compound, symmetry, system, method, remark, result
CaFeB, #129, -, DFT-PBEsol, -, mean density of states in a window of roughly ±0.4 eV centred on E_F 0.775 states/eV per atom; DOS spin polarization near E_F -30.63 %; maximum local spin moment 0.753 Bohr magnetons
NaAlSi, P4/nmm, -, DFT (LDA), -, mean density of states in a window of roughly ±0.4 eV centred on E_F 0.157 states/eV per atom
L10 VIr, -, "aluminum at the iridium position, 1 out of 16", HSE12s, "doubtful: the cells may differ in a second way, such as a distortion that only some of them made, so their differences needn't come from the stated change", mean density of states in a window of roughly ±0.4 eV centred on E_F 0.522 states/eV per atom
TiAlV2C4, #2, -, r²SCAN+rVV10, -, mean density of states in a window of roughly ±0.4 eV centred on E_F 0.313 states/eV per atom
BaMg8Al4, #139, "neutral barium self-interstitial, periodic cell with 52 atoms", r²SCAN-L, -, mean density of states in a window of roughly ±0.4 eV centred on E_F 0.421 states/eV per atom
ZrCrNi4, #216, "tantalum at the zirconium position, 1 out of 4", OFR2, not the ground state, mean density of states in a window of roughly ±0.4 eV centred on E_F 0.958 states/eV per atom; DOS spin polarization near E_F 4.40 %; net μ_spin per cell 18.76 Bohr magnetons; maximum local spin moment 3.354 Bohr magnetons
ScPt2Sn, P63/mmc, -, optB86b-vdW, -, mean density of states in a window of roughly ±0.4 eV centred on E_F 0.431 states/eV per atom
SrPd2Zn, #12, "neutral antisite palladium on the strontium sublattice (20-fold site), periodic cell with 36 atoms", vdW-DF2, -, mean density of states in a window of roughly ±0.4 eV centred on E_F 0.301 states/eV per atom
Ag3SbTe4, #12, "neutral antisite silver on the tellurium sublattice (next to 4 Ag and 2 Sb), periodic cell with 24 atoms", OFR2, -, mean density of states in a window of roughly ±0.4 eV centred on E_F 0.412 states/eV per atom
Ba2In4GeSn3, P-4m2, -, rev-vdW-DF2, -, mean density of states in a window of roughly ±0.4 eV centred on E_F 0.383 states/eV per atom
RuCoAg2, #164, -, PBEsol+SOC, -, mean density of states in a window of roughly ±0.4 eV centred on E_F 1.016 states/eV per atom; maximum local spin moment 1.770 Bohr magnetons; max. abs. orbital moment on a single atom 0.107 Bohr magnetons
IrCu, #59, -, DFT-PBEsol, -, mean density of states in a window of roughly ±0.4 eV centred on E_F 0.861 states/eV per atom